DFT results

crystal & system & method & root-mean-square displacement of Pt along one axis at 298 K by r2SCAN [Å] \\
\hline
half-Heusler ThPtSn & element: Pt & r2SCAN+rVV10, harmonic & 0.087 \\